Computed values

With CCSD(T)//ωB97X-D3(BJ), we obtain for the gas-phase dissociation Te(SiH3)Cl → TeCl + SiH3 (remark: not checked against measurements) a bond dissociation energy at 0 K of 2.48 eV.

Calculations on the gas-phase dissociation SiMe3(Me-amd) → SiMe3 + Me-amd (Me-amd: N,N'-dimethylacetamidinato) with r²SCAN-D4//ωB97X-D3(BJ) (remark: not checked against measurements) yield a bond dissociation energy at 0 K of 3.74 eV.

Calculations on the gas-phase dissociation GaH2(OEt) → GaH(OEt) + H with ωB97M-V//ωB97X-D3(BJ) (remark: not checked against measurements) yield a bond dissociation energy at 0 K of 3.36 eV.

Calculations on the reaction IrF₆(g) → IrF₅(g) + F(g) with PBE0-D3(BJ)//ωB97X-D3(BJ) (remark: not checked against measurements; includes a large, rough spin-orbit shift) yield a bond dissociation energy at 0 K of 3.08 eV.

Calculations on the gas-phase dissociation SnCpCl3 → SnCl3 + Cp with ωB97M-V//ωB97X-D3(BJ) (remark: not checked against measurements) yield a bond dissociation energy at 0 K of 2.20 eV.

With B2GP-PLYP-D3(BJ)//ωB97X-D3(BJ), we obtain for the gas-phase dissociation LaCl3(NCMe) → LaCl3 + MeCN (NCMe: acetonitrile) (remark: not checked against measurements) a bond dissociation energy at 0 K of 1.23 eV.

With r²SCAN-D4//ωB97X-D3(BJ), we obtain for the gas-phase dissociation SiOI2 → SiOI + I (remark: not checked against measurements) a bond dissociation energy at 0 K of 2.65 eV.

Calculations on the dissociation of gaseous AlCl(NCO) into AlCl and NCO with CCSD(T)//ωB97X-D3(BJ) (remark: not checked against measurements) yield a bond dissociation energy at 0 K of 3.14 eV.

With B2GP-PLYP-D3(BJ)//ωB97X-D3(BJ), we obtain for the gas-phase dissociation Zr(OtBu) → Zr + OtBu (remark: not checked against measurements; spin-contaminated; an atom's spin-orbit lowering may be too small) a bond dissociation energy at 0 K of 5.01 eV.

Calculations on the gas-phase dissociation Al(allyl)Me2 → Al(allyl)Me + CH3 with PBE0-D3(BJ)//ωB97X-D3(BJ) (remark: not checked against measurements) yield a bond dissociation energy at 0 K of 3.21 eV.

With ωB97M-V//ωB97X-D3(BJ), we obtain for the gas-phase dissociation SiEtF2 → SiEtF + F (remark: not checked against measurements) a bond dissociation energy at 0 K of 5.04 eV.

With r²SCAN-D4//ωB97X-D3(BJ), we obtain for the gas-phase dissociation ScCl3(NHMe2) → ScCl3 + HNMe2 (remark: not checked against measurements) a bond dissociation energy at 0 K of 1.78 eV.

With ωB97M-V//ωB97X-D3(BJ), we obtain for the gas-phase dissociation Ge(NMe2)4 → Ge(NMe2)3 + NMe2 (remark: not checked against measurements) a bond dissociation energy at 0 K of 3.13 eV.

Calculations on the gas-phase dissociation InCl2(Me-amd) → InCl2 + Me-amd (Me-amd: N,N'-dimethylacetamidinato) with B2GP-PLYP-D3(BJ)//ωB97X-D3(BJ) (remark: not checked against measurements) yield a bond dissociation energy at 0 K of 3.67 eV.

With PBE0-D3(BJ)//ωB97X-D3(BJ), we obtain for the gas-phase dissociation ReO2Me → Re(O)Me + O (remark: not checked against measurements) a bond dissociation energy at 0 K of 6.72 eV.

With PBE0-D3(BJ)//ωB97X-D3(BJ), we obtain for the gas-phase dissociation InMe2(OiPr) → InMe2 + OiPr (remark: not checked against measurements) a bond dissociation energy at 0 K of 3.27 eV.